First-principles data

clean tungsten (110) versus OH-terminated amorphous HfO2 (6.7 OH/nm²), initial uptake of (cyclopentadienyl)tris(dimethylamido)zirconium with no inhibitor, p_precursor = 10 Pa | transition-state theory on rev-vdW-DF2//r2SCAN+rVV10 (no better than guessing on published processes) (remark: this method missed its lab check on sticking probabilities; first steps on ideal surfaces, not a film's selectivity; one patch of a glass that a learned potential made; this approach missed its lab check on selectivity; uptake on HfO2 may be too high; uptake on W(110) may be too high) | log10 of the uptake rate ratio of W(110) to HfO2 at 150 °C 0.0 | log10 of the uptake rate ratio of W(110) to HfO2 at 250 °C 0.0 | log10 of the uptake rate ratio of W(110) to HfO2 at 350 °C 0.1